Simulation summary

MgSc<sub>2</sub>CSn (P4/mmm, #123) by PBEsol -> density of states within about 0.2 eV of the Fermi level 0.150 states/eV per atom, shear modulus (Hill average) 82.06 GPa, Young's modulus (Hill average) 192.6 GPa, elastic constant C11 226.3 GPa, elastic constant C12 36.04 GPa, elastic constant C13 44.21 GPa
HfSTe (Aem2, #39) by rev-vdW-DF2 -> density of states within about 0.2 eV of the Fermi level 0.255 states/eV per atom
V<sub>5</sub>Si (Cmmm, #65), -2% equibiaxial strain in (001) by PBEsol -> density of states within about 0.2 eV of the Fermi level 0.986 states/eV per atom, energy relative to the unstrained cell 7.913 meV/atom, mean in-plane stress, positive in tension -4.390 GPa
CrMn<sub>2</sub>Co (Fm-3m, #225) by vdW-DF-C09 (remark: doubtful) -> density of states within about 0.2 eV of the Fermi level 0.431 states/eV per atom, mean Fermi velocity 2.757 10⁵ m/s, spin polarisation near the Fermi level 52.27 %, largest spin moment on one atom 2.921 μB